compound & space group & method & remark & result & lab value \\
\hline
β-PbTeO3 & - & DFT-HSE06 & - & theoretical least direct gap 4.14 eV; theoretical band gap with spin-orbit coupling 3.63 eV & - \\
SrLa4O7 & No. 12 & DFT-HSE06 & - & theoretical least direct gap 4.34 eV; density 6.14 g/cm³; energy above competing phases 105 meV/atom & - \\
RbInO2 & No. 166 & DFT-HSE06 & - & theoretical least direct gap 3.79 eV; theoretical band gap with spin-orbit coupling 3.61 eV & - \\
Cd2CoTeO6 & No. 14 & r2SCAN+U & - & theoretical least direct gap 1.47 eV & - \\
Na2Ti2O5 & No. 46 & DFT-HSE06 & - & theoretical least direct gap 3.99 eV & - \\
2H-ZnSe & - & DFT-HSE06 & - & theoretical least direct gap 2.52 eV; theoretical band gap with spin-orbit coupling 2.38 eV & band gap 2.8 eV (wurtzite, 300 K, direct), band gap 2.83 eV (wurtzite) \\
Ba8SiO6 & No. 139 & DFT-HSE06 & - & theoretical least direct gap 0.49 eV & - \\
InSiSe3 & No. 162 & HSE06+D3 & - & theoretical least direct gap 2.23 eV; theoretical band gap with spin-orbit coupling 1.62 eV; density 5.34 g/cm³; energy above competing phases -58 meV/atom & - \\
NaCuP2O6 & C2/c & DFT-HSE06 & - & theoretical least direct gap 4.03 eV & - \\
TlScTe2 & No. 166 & r2SCAN+rVV10 & - & theoretical least direct gap 0.61 eV & - \\
Ga3P6N13 & No. 160 & DFT-HSE06 & - & theoretical least direct gap 4.88 eV; theoretical band gap with spin-orbit coupling 4.87 eV & - \\
CuSiB6 & No. 64 & DFT-HSE06 & - & theoretical least direct gap 2.04 eV; density 3.67 g/cm³; energy above competing phases 36 meV/atom & - \\
Nd3InSe6 & No. 18 & DFT-HSE06 & 4f levels left out & theoretical least direct gap 1.32 eV; theoretical band gap with spin-orbit coupling 1.21 eV & - \\
skinnerite (Cu3SbS3) & - & DFT-HSE06 & - & theoretical least direct gap 1.88 eV & Cu3SbS3 (I-43m): band gap 1.0 eV (approximate) \\
ZnBe2Te3 & No. 169 & DFT-HSE06 & - & theoretical least direct gap 3.00 eV & - \\
CdIn32Sn8S31 & P1 & HSEsol & - & theoretical least direct gap 1.09 eV; theoretical band gap with spin-orbit coupling 1.02 eV; density 5.03 g/cm³; energy above competing phases 28 meV/atom & - \\
Rb3Ca2NbO6 & C2/m & HSEsol & - & theoretical least direct gap 5.04 eV; density 4.70 g/cm³; energy above competing phases 49 meV/atom & - \\
Tl2GeO3 & No. 2 & HSEsol & - & theoretical least direct gap 2.66 eV; theoretical band gap with spin-orbit coupling 2.37 eV; density 7.76 g/cm³; energy above competing phases 14 meV/atom & - \\
Sr2Mg2Sb2Te & R-3m & DFT-HSE06 & - & theoretical least direct gap 2.41 eV; theoretical band gap with spin-orbit coupling 1.44 eV & - \\
Cs3Al11O18 & No. 164 & DFT-HSE06 & - & theoretical least direct gap 5.66 eV & - \\
La3Sb2N & Pnma & DFT-HSE06 & - & theoretical least direct gap 0.18 eV; theoretical band gap with spin-orbit coupling 0.12 eV & - \\
Mg3CdS4 & No. 31 & DFT-HSE06 & - & theoretical least direct gap 3.93 eV; theoretical band gap with spin-orbit coupling 3.91 eV & - \\
BaPdO2 & No. 62 & DFT-HSE06 & - & theoretical least direct gap 3.43 eV & - \\
ZnTaAsO6 & P2/m & DFT-r2SCAN & - & theoretical least direct gap 3.27 eV & - \\
Rb2Ag2HfTe4 & No. 132 & DFT-HSE06 & - & theoretical least direct gap 2.33 eV & - \\
CuVO3 & No. 15 & r2SCAN+U & - & theoretical least direct gap 0.77 eV & - \\
Sr2BeSb2 & No. 132 & DFT-HSE06 & - & theoretical least direct gap 0.44 eV & - \\
Ca2Hg3CdO6 & No. 164 & DFT-HSE06 & - & theoretical least direct gap 2.77 eV & - \\
LiAgF6 & No. 163 & DFT-HSE06 & - & theoretical least direct gap 3.61 eV; theoretical band gap with spin-orbit coupling 3.61 eV & - \\
CaCdIn(OH)S3 & No. 166 & HSEsol & - & theoretical least direct gap 2.38 eV; theoretical band gap with spin-orbit coupling 2.18 eV; density 4.35 g/cm³; energy above competing phases 77 meV/atom & - \\
Ag3VSe4 & Pmn21 & DFT-HSE06 & - & theoretical least direct gap 1.28 eV; theoretical band gap with spin-orbit coupling 1.01 eV & - \\
Li3Zn4GaAl2Si10S10 & C2/m & DFT-HSE06 & - & theoretical least direct gap 1.18 eV & - \\